Computed values

sinoite (disilicon dinitride oxide), Cu at the Si position, charge +1, spin 2, about C1 symmetry, nucleus: Cu with 1 O at 1.78 Å and 3 N at 1.85 to 1.97 Å, part of the defect and with the most spin; DD-PBE0 on HSE06 geometries (remark: transition-metal guests' couplings missed their lab check; the orbital term is left out, and may be large); axial ⁶³Cu hyperfine coupling b (A∥ = a + 2b): -51.6 MHz
the reaction CH3N(C)CH3* → N(CH3)2* + C* on Al/Rh-terminated RhAl(110); harmonic transition-state theory on optB88-vdW//rev-vdW-DF2 (remark: the same calculation in rev-vdW-DF2 missed its lab check on barriers); log10 of the forward rate constant in s⁻¹ (200 °C): -4.8; log10 of the forward rate constant in s⁻¹ (300 °C): -1.7; log10 of the forward rate constant in s⁻¹ (400 °C): 0.5; log10 of the backward rate constant in s⁻¹ (300 °C, per site at unit coverages): 10.2
amorphous 4:1:1 indium-gallium-zinc oxide, O atom (bonded to 2 In, 1 Ga and 1 Zn; 2.52 Å from the defect) at an O vacancy holding one H (charge -1; as H on metal; the missing O was bonded to 2 In, 1 Ga and 1 Zn; nearest metals Zn at 1.8 Å, In at 1.8 Å, Zn at 2.5 Å, In at 2.7 Å and In at 3.5 Å); LAK on r2SCAN geometries (remark: such values missed their lab check; a learned potential made the glass; it may ionize in a larger cell; metals trap two of the electrons, and in HSE06 such forms are almost never as stable as charge +1; the sign means little, as η is near 1); quadrupole coupling C_Q of ¹⁷O: 2.69 MHz
pristine W(110), ordered monolayer of the thiol C6H6S (R-SH → RS* + ½ H2, R = phenyl); optB88-vdW on rev-vdW-DF2 geometries (remark: this kind of calculation missed its lab check); packing density with the lowest energy per molecule (out of 3.54, 4.04 and 4.72): 3.54 molecules/nm²
acetone adsorbed on amorphous SiO2 with 4.1 F per nm², coverage 0.69 per nm², reacted: its O on 1 Si, 1 of its C on 1 O, inserted into a surface bond, and in the surface 1 Si-O bond opened; RPBE-D3//r2SCAN+rVV10 (remark: not checked against measurements; one small patch, and a learned potential made the glass; the surface is metastable, as it has a lower form; other products may be lower); reactive adsorption energy from the gas (negative if exothermic): -0.61 eV
polar o-ZrO2 (Pca2_1) with a cation sublattice that is 12.5% Nb and 3.12% vacant, the vacancies compensating the Nb, stress-free, one Zr27Nb4O64 SQS, monodomain, 1 = long axis, 3 = polarization direction with fluorite as the nonpolar reference; r2SCAN+rVV10 (remark: not checked against measurements); elastic constant C44: 73 GPa; elastic constant C55: 79 GPa; elastic constant C66: 115 GPa
neutral Si atom interacting with a neutral As atom in vacuum, lowest-energy electronic solution found, vs. two non-interacting atoms; scalar-relativistic MP2 (remark: not checked against measurements); interaction energy (0.2 Å apart): 8780.8 eV; interaction energy (0.25 Å apart): 5492.4 eV; interaction energy (0.3 Å apart): 3573.5 eV; interaction energy (0.35 Å apart): 2413.1 eV; interaction energy (0.4 Å apart): 1696.5 eV; interaction energy (0.45 Å apart): 1237.4 eV
2H-molybdenum disulfide, C at the Mo position; HSE06; distance from the C atom to its nearest neighbour, S (charge 0): 1.83 Å; displacement of the C atom from the lattice site (charge 0): 0.87 Å; distance from the C atom to its nearest neighbour, S (charge -1): 1.82 Å; displacement of the C atom from the lattice site (charge -1): 0.81 Å; distance from the C atom to its nearest neighbour, S (charge -2): 1.82 Å; displacement of the C atom from the lattice site (charge -2): 0.78 Å
amorphous Ta2O5 with 4.7 OH per nm², inhibitor layer of trimethoxy(propyl)silane (bound by Si(nPr)(OMe)3 + H* → SiC5H13O2* + CH4O), 1.27 nm² cell; optB88-vdW//r2SCAN+rVV10 (remark: r2SCAN+rVV10 missed its lab check on layers' densities and losses; one patch of a glass that a learned potential made; the slab has a lower form); reaction energy per added molecule (from 0 to 0.8 per nm²): -1.46 eV; reaction energy per added molecule (from 0.8 to 1.6 per nm²): -1.14 eV; reaction energy per added molecule (from 1.6 to 2.4 per nm²): -0.86 eV
polar orthorhombic (Pca21) HfO2 with Sm on 18.8% of the cation sites and compensating vacancies on 4.69% of the O sites, zero pressure, one Hf26Sm6O61 SQS; HSE06 on r2SCAN+rVV10 geometries (remark: not checked against measurements; the polar phase is strongly distorted; 4f levels left out); calculated band gap (counting any defect levels): 5.40 eV
product complex of the gas-phase reaction MoO2Br2 + Si(OCH3)(OSiH3)3 → MoO2(OSi(OSiH3)3)Br + CH3Br, singlet; second reactant: a molecular model of a methoxy group; surface modeled: silica; ωB97X-D3(BJ); C-Br distance (bond that the reaction forms): 1.93 Å; C-Br Mayer bond order (bond that the reaction forms): 0.98
gas-phase reaction GeF4 + H2S → GeF3(SH) + HF; transition-state theory on PBE0-D3(BJ) (remark: not checked against measurements; the barrier from the reactants' complex may be much higher); log10 of the rate per molecule in s⁻¹ under 100 Pa of the co-reactant (200 °C): -4.9; log10 of the rate per molecule in s⁻¹ under 100 Pa of the co-reactant (300 °C): -3.5; log10 of the rate per molecule in s⁻¹ under 100 Pa of the co-reactant (400 °C): -2.5